Calculated properties

| crystal | system | theory | remark | minimum Xe ion energy to give the threshold recoil (for any lasting damage) [eV] | minimum electron energy to give the threshold recoil (for any lasting damage) [keV] |
|---|---|---|---|---|---|
| MoS$_{2}$ | S PKA, 2H polytype, bonded to 3 Mo, 150-atom supercell at 0 K, r2SCAN+rVV10 lattice, recoil along [0.8 -1 0.2 -0.14], 60° off a bond direction, passing 1.4 Å from the S atom 2.8 Å ahead | r²SCAN molecular dynamics | not checked against measurements; from the kinematics of one head-on collision with a free atom | 19.8 | 158 |